Computed values

r2SCAN run on SnScTe (space group No. 129) finished: mean atomic volume = 25 Å3/atom
phonons alone in r²SCAN, at 300 K run on YNa2O2 (space group No. 164), spin-orbit: if heavy finished: ρph(300 K) from r2SCAN with any SOC correction = 6.53 uOhm cm, r2SCAN electron mean free path at 300 K, including any spin-orbit correction = 66.5 nm
AMSET without the carriers' screening of phonons (r²SCAN's bands fitted to HSE06's, with spin-orbit coupling) run on ScSbTe3 (space group No. 160), temperature: 300, bands: hse06, carriers: holes, doping: 19 finished: fraction of hole scattering due to polar phonons in the pure crystal at 300 K = 89 %, 1/τ_POP (holes, pure crystal, 300 K) = 63.9 per ps, Seebeck coefficient calculated with AMSET at 300 K and a hole concentration of 10¹⁹ cm⁻³ = 204 μV/K
r2SCAN run on Ca4Ir6O19 (space group I23), wavelength: 633, thickness: 10 finished: fraction of incident solar radiation absorbed by a flat surface = 65 %, visible light transmittance of a film 10 nm thick = 82 %, energy width of the hyperbolic regime = 0.00 eV, variation of reflectance R with polarisation at 633 nm = 0 points, spectrally averaged (400–700 nm) volume-normalised absorption of a small nanosphere in water = 16.0 μm² per μm³, spectrally averaged (700–1350 nm) volume-normalised absorption of a small nanosphere in water = 19.6 μm² per μm³
r²SCAN+D4 run on Hf2CI2 (space group P-3m1) finished: formation energy = -1.0 eV per atom
r²SCAN+rVV10 run on Lu3Au3Sb4 (space group I-43d) finished: bulk elastic modulus = 95 GPa
PBEsol run on Al4Ga2NiNa (space group No. 123) finished: mean atomic volume = 18 Å3/atom
r²SCAN with the gap of HSE06, with independent particles run on Ti2LuLiO6 (space group No. 62) finished: largest principal refractive index in the long-wavelength limit = 2.28, WDD single-effective-oscillator energy Eo = 7.7 eV
r²SCAN+rVV10 run on Al2BaSb4 (space group No. 12) finished: bulk elastic modulus = 24 GPa
r2SCAN run on Nb5ReNi2B6 (space group Amm2), (102) surface, no spin finished: specific surface energy = 3.3 J/m^2
r2SCAN run on TiPbRa2O6 (space group No. 225), (331)-oriented surface finished: specific surface energy = 0.9 J/m^2
r²SCAN with independent particles and HSE06's gap, where absorption reaches 1 per μm run on W3NbSn3LaO16 (space group No. 1) (remark: by direct transitions alone, 0.11 eV above the indirect gap) finished: photon energy at α = 1 × 10⁴ cm⁻¹ = 3.71 eV